DFT results

Formula	Space group	System	Functional	Remark	Result
rock-salt magnesium monoxide	-	manganese-for-magnesium substitution, net spin 4 μB at charge +1 and 5 μB at charge 0	DD-r2SCAN	-	ΔQ (+1/0) 1.67 amu^½ Å; max. atomic displacement, +1/0 0.19 Å
sapphire (aluminum(III) oxide)	-	defect pair of an yttrium-for-aluminum substitution and a zirconium-for-aluminum substitution, in its lowest form at each charge	HSE06	the supercell may bias an open shell's anisotropy; not checked against measurements	biaxial strain coefficient of the formation energy, (001) plane, tensile strain positive, charge state q = 0 -802 meV/%; formation energy change per unit tensile strain under [100] uniaxial stress, defect charge 0 -281 meV/%
reaction AlH(CH3)2* → AlH(CH3)* + CH3* on Al-terminated γ-TiAl(110) precovered with 7.3 I per nm²	-	1.37 nm² cell	harmonic transition-state theory on optB88-vdW//rev-vdW-DF2	the same calculation in rev-vdW-DF2 missed its lab check on clean surfaces' barriers; the layer has a lower arrangement that the search missed; the barrier may be too high, as the path starts above the reactants' lowest state; the surface itself rearranges; counts from the reactant's rearranged layer; the top may be too high, as its layer is in a higher form than the reactant's; the search may have missed a lower arrangement of the layer; may include a further rebuilding of the surface; any barrier to entering the layer is left out; no saddle was found on the path	log10 of the probability of reaction per impinging gas molecule at 300 °C, provided the layer does not block it -8.7
zinc-blende GaAs	F-43m	As on Ga's site next to Zn on Ga's site, in its lowest form at each charge	r2SCAN	-	V_rel (q = +1, EF = VBM) 3.9 Å³; defect relaxation volume in charge state +1 at EF = E_CBM 21.7 Å³; min. slope of formation energy vs. (001) biaxial tensile strain across orientational variants of the defect, q = +1, EF = VBM -21 meV/%; largest (most positive) strain derivative of the formation energy among defect orientations, (001) biaxial tension, charge state +1, Fermi level at the valence band maximum -20 meV/%; minimum ∂E_form/∂ε over orientations, uniaxial tension along [110] with lateral relaxation, charge state +1, Fermi level at Ev -10 meV/%; max ∂E_form/∂ε for [110] uniaxial stress, tension positive, maximum taken over orientations, charge state q = +1, εF = VBM -9 meV/%
hydroxylated (-111) surface of monoclinic ZrO2 with 4.5 bridging OH groups per nm²	-	C atom (bonded to 3 H and C; C-C 1.53 Å; one of 2 alike) of intact adsorbed GaEt3, coverage 0.75 per nm²	PBEsol ΔSCF on r2SCAN+rVV10 geometries	its lab check passed, but had no case like this; a bond of the surface opens	C 1s core ionization energy (relative to the vacuum level of the surface with no adsorbate, calibrated using one experimental peak) 289.04 eV
amorphous In-Ga-Zn oxide (In:Ga:Zn = 2:1:3)	-	Zn atom (with a share of the trapped electrons; neighbours O at 1.96, 1.96 and 1.97 Å; H at 1.61 Å; nearest metal Zn at 2.83 Å; 1.61 Å from the defect) at an O vacancy holding one H (charge -1; as H on metal; the missing O was bonded to 2 In and 2 Zn; nearest metals Zn at 1.5 Å, In at 1.7 Å, Zn at 2.1 Å, In at 2.5 Å and In at 3.5 Å)	r2SCAN	a learned potential made the glass; it may ionize in a larger cell; metals trap two of the electrons, and in HSE06 such forms are almost never as stable as charge +1	change in atomic-sphere s occupancy Δns (same atom, with the defect minus without) 0.05
reactant complex of the gas-phase ligand exchange Al(CH3CH(CH3)O)(CH3)2 + SiCl(CH3)3 → Al(CH3)2Cl + Si(CH3)3(OCH(CH3)2)	-	singlet	ωB97X-D3(BJ)	-	entropy relative to the separated reactants at 298 K and 1 bar -186.7 J/(mol K); Hirshfeld charge of the first reactant fragment -0.22 e
rutile tin(IV) oxide	P4_2/mnm	technetium-for-tin substitution, charge 0, spin 3/2, about D2h symmetry, nucleus: Sn with 6 O at 2.06 to 2.07 Å, 3.71 Å from the atom with the most spin, mean of 4 alike, the higher in isotropic coupling's size of 2 such	DD-PBE0 on HSE06 geometries	-	N↑ − N↓ in the atom's Voronoi cell 0.003 electrons
reaction of H3PO4 with Sn(OH)3–OSn(OH)3 (model compound for SnO2) that cleaves the Sn–O linkage in aqueous solution	-	4 further explicit waters, etchant at 1 mol/L, a path on which the metal first binds the new group	r2SCAN-D4/SMD//B3LYP-D4	this method missed its lab check; no saddle was found, so a constrained structure stands in for it; includes the metal's uptake of water; the metal may hold too few waters; forms with a further bridge, which can be much lower, were left out	ΔG of TS2 vs. separated reactants (Sn–O cleavage, 25 °C) -93.3 kJ mol⁻¹
amorphous In-Zn oxide (In:Zn = 1:2)	-	O atom (bonded to 1 In and 3 Zn; 3.16 Å from the defect) at interstitial H (charge +1; as a hydroxyl; nearest metals Zn at 2.3 Å, In at 2.5 Å, In at 2.6 Å, In at 2.8 Å and In at 2.9 Å)	r2SCAN	not checked against measurements; a learned potential made the glass; without the cell's charged background, about 0.2 eV higher per unit of positive charge; with the core hole its sign may differ	O 1s binding energy shift in the initial-state approximation, relative to the O mean in the pristine film 0.20 eV; O 1s binding energy shift in the initial-state approximation, relative to the same atom without the defect 0.17 eV
reaction AlH2(Cp)* → AlH(Cp)* + H* on Al/Cu-terminated θ-CuAl2(101)	-	-	r2SCAN+rVV10//rev-vdW-DF2	this method puts whole depositions too far uphill	reaction energy for separately adsorbed reactants and products -0.39 eV
bare Pt(111)	-	O atom (in OH; bonded to H, and to Pt of the surface; accepting an H bond from O) of reacted H2O2 (split into 2 × OH (on Pt)), coverage 0.94 per nm²	PBEsol ΔSCF on r2SCAN+rVV10 geometries	other products may be lower	O 1s BE (vs. EF, one-point calibration to experiment) 530.04 eV
baddeleyite-type hafnium(IV) oxide	-	defect pair of a barium-for-hafnium substitution and a tantalum-for-hafnium substitution, net spin 1 μB at charge -2 and 2 μB at charge -3	HSE06 + one-dimensional multiphonon theory	the spin is unsure; the pair isn't bound at some charges; such values missed their lab check badly, and real capture can be far faster	electron capture cross section by direct multiphonon emission at 300 K for the defect in charge state -2 2.5e-21 cm²; electron capture cross section by direct multiphonon emission at 150 K for the defect in charge state -2 1.3e-23 cm²; electron capture cross section by direct multiphonon emission at 450 K for the defect in charge state -2 3.2e-20 cm²; Cn (300 K, direct multiphonon capture, defect charge q = -2 before capture) 2.3e-14 cm³/s; apparent activation energy for thermally activated electron capture, from σn(T) near 300 K, capture at charge -2 0.18 eV
reaction AlH(CH3)2* → Al(CH3)2* + H* on Al-terminated RuAl(100) precovered with 1.9 chd per nm²	-	1.61 nm² cell, chd: 1,3-cyclohexadiene	rev-vdW-DF2	this method missed its lab check on clean surfaces' barriers; the program warned about an electronic state; the clean surface's cell may differ in width	change in transition-state energy from the clean surface, with both energies relative to the gas -0.11 eV
(111) facet of In2O3 in the bixbyite structure, hydroxylated to 3.4 bridging OH per nm²	-	adsorbed product of the step O-H* + InMe3 → O-InMe2* + CH4, coverage 0.56 per nm²	r2SCAN on r2SCAN+rVV10 geometries	the product may have lower forms	adsorbate-induced vacuum level shift relative to the adsorbate-free surface 0.26 eV
amorphous indium-gallium oxide (3:1 In:Ga)	-	In atom (bonded to 5 O; 2.83 Å from the defect) at an O vacancy (charge +2; the missing O was bonded to 3 In; nearest metals In at 2.4 Å, In at 2.6 Å, In at 2.8 Å, In at 2.8 Å and Ga at 2.9 Å)	r2SCAN	not checked against measurements; a learned potential made the glass; without the cell's charged background, about 0.2 eV higher per unit of positive charge; with the core hole its sign may differ	In 1s binding energy shift in the initial-state approximation, relative to the In mean in the pristine film 0.17 eV; In 1s binding energy shift in the initial-state approximation, relative to the same atom without the defect 0.25 eV
α-In2Se3-type monolayer of GaInTe3 (Te-Ga-Te-In-Te from the bottom)	-	the polar form is the one with its fourfold metal below, in the reversed form with its fourfold metal above, on the polar form's lattice	r2SCAN+rVV10	not checked against measurements; the gap closes away from the polar form, so it's sensitive to the k-mesh; the reversed form is unstable	ΔE relative to the polar phase 380.90 meV per 5-atom cell
V2AlC (vanadium aluminium carbide)	P6_3/mmc	one Cl atom captured by the C monovacancy, Cl next to 6 V	r2SCAN	-	QTAIM atomic charge q(Cl) -1.12 e; QTAIM atomic basin volume of Cl 13.6 Å³
Ru2Al3	I4/mmm	free-standing 0.92 nm diameter [100] nanowire, 15 atoms per repeat, as Al9Ru6, in a competing spin state with moments of up to 0.12 μB that sum to 0.2 μB	r2SCAN	not checked against measurements; another spin state competes	ballistic conductance per unit cross-sectional area along the wire at 300 K 0.763 ×10¹⁵ S/m²
In on Si's site near the interface of SiO2 on Si(001) (model 3)	-	3.4 Å into the Si from interface 1	HISS	one site in one model; shallow levels aren't counted	stable defect charge at EF − EV = 0, with EV that of Si 0.00 e; q(EF = EC), Si -1 e
amorphous In-Ga-Zn oxide (In:Ga:Zn = 5:1:6)	-	O atom (bonded to 4 In; 3.51 Å from the defect) at interstitial H (charge +1; as a hydroxyl; nearest metals Ga at 2.6 Å, In at 2.7 Å, In at 2.8 Å, In at 2.9 Å and Zn at 3.3 Å)	HSE06 on r2SCAN geometries	such values missed their lab check; a learned potential made the glass	¹⁷O quadrupole coupling constant (C_Q) -2.92 MHz
β-trisilicon tetranitride	-	defect pair of a magnesium-for-silicon substitution and a phosphorus-for-silicon substitution, charge +1, spin 1, about C1 symmetry, nucleus: Si with 4 N at 1.72 to 1.74 Å, 3.54 Å from the atom with the most spin	HSE06	the isotropic part lacks core polarization	A_iso(²⁹Si) 15.7 MHz; axial spin-dipolar term b of the ²⁹Si A-tensor (A∥ = a_iso + 2b) 0.15 MHz
surface-bound cyclo-C(CH3)(SiCl2)CHCHCHCH on Si-terminated, (210)-oriented HfSi (unit cell with b < c < a)	-	-	rev-vdW-DF2	-	d_C–Si of the adsorbed species 1.93 Å; maximum Si–Cl bond distance in the adsorbate 2.37 Å
amorphous gallium-zinc oxide (1:1 Ga:Zn)	-	H atom (neighbours Zn at 1.64 Å (which has 3 O), Zn at 1.64 Å (3 O); nearest O at 2.59 and 2.67 Å) at interstitial H (charge -1; as H on metal; nearest metals Zn at 1.6 Å, Zn at 1.6 Å, Ga at 2.7 Å, Ga at 3.0 Å and Ga at 3.4 Å)	LAK on r2SCAN geometries	such values missed their lab check, which had only other elements; a learned potential made the glass; usually not the lowest form at this charge; includes a lasting rearrangement of the glass	²H C_Q 0.093 MHz; EFG asymmetry parameter η 0.20
a-InGaZnO (In:Ga:Zn = 1:2:1)	-	O atom (bonded to 2 Ga and 1 Zn; 2.73 Å from the defect) at an O vacancy holding one H (charge -1; as H on metal; the missing O was bonded to 2 In, 1 Ga and 1 Zn; nearest metals Zn at 1.9 Å, In at 2.3 Å, In at 2.3 Å, Ga at 2.5 Å and In at 3.4 Å)	r2SCAN	such values missed their lab check; a learned potential made the glass; it may ionize in a larger cell; metals trap two of the electrons, and in HSE06 such forms are almost never as stable as charge +1	¹⁷O quadrupole coupling constant (C_Q) 4.21 MHz; EFG asymmetry parameter η 0.87
amorphous indium-gallium oxide (1:5 In:Ga)	-	O atom (bonded to 1 In and 2 Ga; 3.05 Å from the defect) at an O vacancy (charge +2; the missing O was bonded to 1 In and 2 Ga; nearest metals Ga at 2.1 Å, Ga at 2.3 Å, In at 2.4 Å, Ga at 3.1 Å and Ga at 3.2 Å)	HSE06 on r2SCAN geometries	such values missed their lab check; a learned potential made the glass; includes a lasting rearrangement of the glass	¹⁷O quadrupole coupling constant (C_Q) 5.27 MHz
TiSi2(001) (Strukturbericht C54, clean surface)	-	Si atom (bonded to 3 H and Cl, and to Ti of the surface) of intact adsorbed SiH3Cl, coverage 0.64 per nm²	RPBE ΔSCF on r2SCAN+rVV10 geometries	not checked against measurements; the thin slab distorts; the surface is metastable, as it has a lower form; at best metastable, as a reacted form is lower	Si 2p3/2 CLS (reference: Si bonded to 3 H and Cl in SiH3Cl gas, WF of the adsorbate-free surface added) -3.87 eV
the reaction HCHO* → HCO* + H* on Rh(111) precovered with 2.5 Me-amd per nm²	-	1.57 nm² cell, Me-amd: N,N'-dimethylacetamidinate	rev-vdW-DF2	-	stretched C-H bond length in the TS geometry (bond breaking) 1.45 Å; ν_imag of the transition state (magnitude, slab frozen) 555 cm⁻¹; transition-state net Bader charge of the adsorbate -0.49 e; zero-point energy contribution to the forward activation barrier -0.14 eV
the reaction Ru(cymene)(chd)* → Ru(cymene)* + chd* on Ru(10-15)	-	chd: 1,3-cyclohexadiene, cymene: p-cymene	optB88-vdW//rev-vdW-DF2	the same calculation in rev-vdW-DF2 missed its lab check; an adsorbate's ring lies on the surface, and has nearly left its metal	barrier height from the adsorbed reactant to the transition state 0.39 eV
wurtzite GaN	P63mc	interstitial Mo, charge +2, spin 1, about Cs symmetry, nucleus: Mo with 6 N at 2.08 to 2.43 Å and 5 Ga at 2.31 to 2.69 Å, part of the defect and with the most spin	PBEsol on HSE06 geometries	-	N↑ − N↓ in the atom's Voronoi cell 1.334 electrons
hexagonal La2O3	P-3m1	interstitial Al	r2SCAN with HSE06 band edges	a lower state may be missing; a charge may not be stable; such peaks were too low in GaN	free-to-bound emission peak (radiative hole capture, initial q = 0) 3.80 eV
amorphous InGaZnO4 with 6.9 OH per nm²	-	band of the bend of OH bonded to Ga (the lower in wavenumber of 2 such; one mode per cell) at the reacting site before the step O-H* + MoO2Cl2 → O-MoO2Cl* + HCl, 1.2 nm² cell	rev-vdW-DF2	such values missed their lab check in r2SCAN+rVV10; one small patch, and a learned potential made the glass	harmonic normal-mode frequency 824 cm⁻¹